{"formula": "Hf3ZrSe3Te5", "sg": "P3m1", "case": "chlorine at the tellurium position (ClTe) (site 1 of 5), 1 out of 20", "xc": "MS0", "remark": "doubtful: it includes the strain energy of another functional's geometry", "energy of substitution [eV]": -1.1}
{"formula": "B6PAs3Sb2", "sg": "P3m1", "case": "neutral missing arsenic atom (VAs) (site 3 of 3), 48-atom host supercell, chemical potentials taken from the elemental phases", "xc": "DFT-HSE06", "remark": "doubtful: it includes the strain energy of another functional's geometry", "defect formation energy [eV]": 5.9}
{"formula": "Na2SrO2", "sg": "P-3m1", "case": "(11-20) surface, 9.4 Å film", "xc": "DFT-HSE06", "calculated Eg^dir [eV]": 2.983}
{"formula": "Ti4SiN3", "sg": "P63/mmc", "xc": "rVV10", "density of states N(E) averaged over approximately EF ± 0.4 eV [states/eV per atom]": 0.487}
{"formula": "Pd2Au7CuSn6", "sg": "Pm", "xc": "DFT-r2SCAN", "lattice parameter along the a axis [angstrom]": 8.069, "b [angstrom]": 4.272, "cell length c [angstrom]": 9.472, "lattice angle β of the conventional cell [deg]": 101.8}
{"formula": "Pd7SnP2", "sg": "Fmmm", "case": "(110) surface, 5.9 Å film", "xc": "HISS", "remark": "doubtful: it includes the strain energy of another functional's geometry", "surface energy γ [J/m^2]": 1.1}
{"formula": "NiGa4Al", "sg": "I4/mcm", "case": "indium at the gallium position (InGa), 1 out of 16", "xc": "DFT-r2SCAN", "energy of substitution [eV]": 0.4}
{"formula": "Cs2InCrI6", "sg": "Fm-3m", "xc": "DFT-r2SCAN", "remark": "not the ground state", "atomic volume [Å3/atom]": 43}
{"formula": "Hf4NbCN4", "sg": "R3m", "case": "neutral N vacancy (site 2 of 4), 30-atom cell", "xc": "DFT-PBEsol", "remark": "doubtful: it relaxed to a cell whose proportions differ from the given one's by over 8%", "density of states N(E) averaged over approximately EF ± 0.4 eV [states/eV per atom]": 0.324}
{"formula": "Pt3TeS2Se3", "sg": "Cm", "case": "nanosheet, thickness of 2 layers", "xc": "HSE12", "calculated Eg^dir [eV]": 1.307}
{"formula": "Sc2GaAl3N6", "sg": "P3m1", "case": "S substituting for N (site 5 of 6), 1 in 24", "xc": "DFT-PBEsol", "lattice parameter along the a axis [angstrom]": 3.020, "cell length c [angstrom]": 14.73, "average nearest-neighbor distance at the 6-coordinate dopant site [angstrom]": 2.277, "atomic volume change ΔΩ/Ω0 [%]": 2.618}
{"formula": "AgBr3", "sg": "R-3m", "case": "(11-20) surface plane, 4.2 Å slab", "xc": "DFT-HSE06", "calculated bandgap [eV]": 2.3}